CrNi5 (Cmmm) | optB86b-vdW | near-Fermi-level density of states (DOS, window half-width ≈ 0.2 eV): 1.606 states/eV per atom | spin polarization around the Fermi energy: 31.77 % | maximum spin magnetic moment on a single atom: 1.688 Bohr magnetons
MgAg2Zn3 (P6/mmm) | r²SCAN+SOC | near-Fermi-level density of states (DOS, window half-width ≈ 0.2 eV): 0.285 states/eV per atom
Ru2NiAl3 (P4/mmm) | HSE12s | near-Fermi-level density of states (DOS, window half-width ≈ 0.2 eV): 0.271 states/eV per atom
ordered In0.75Ga0.25Sb (R3m) | rev-vdW-DF2 | near-Fermi-level density of states (DOS, window half-width ≈ 0.2 eV): 0.046 states/eV per atom
NiAs-type TiSe, (11-20) plane strained biaxially by +1% | HSE06 | near-Fermi-level density of states (DOS, window half-width ≈ 0.2 eV): 0.319 states/eV per atom | ΔE vs. the undeformed cell: 1.685 meV atom⁻¹ | mean in-plane normal stress in the tension-positive convention: 2.152 GPa
InGa3Sb2As2 (P3m1) | PBEsol | near-Fermi-level density of states (DOS, window half-width ≈ 0.2 eV): 0.035 states/eV per atom | arithmetic mean of the Voigt and Reuss shear moduli: 30.61 GPa | isotropic Young's modulus in the Voigt–Reuss–Hill (VRH) scheme: 77.61 GPa | single-crystal elastic constant C11: 98.93 GPa | single-crystal elastic constant C12: 38.71 GPa | single-crystal elastic constant C13: 26.53 GPa
Ta3V2W (Cmmm) | PBEsol | near-Fermi-level density of states (DOS, window half-width ≈ 0.2 eV): 1.287 states/eV per atom | arithmetic mean of the Voigt and Reuss shear moduli: 70.93 GPa | isotropic Young's modulus in the Voigt–Reuss–Hill (VRH) scheme: 192.1 GPa | ν (Hill average): 0.354 | longitudinal acoustic velocity (polycrystalline average): 4.652 km/s | polycrystalline shear wave velocity: 2.211 km/s
HfTa2 (P6/mmm) | HISS | near-Fermi-level density of states (DOS, window half-width ≈ 0.2 eV): 0.511 states/eV per atom | average band velocity magnitude at EF: 5.605 10⁵ m/s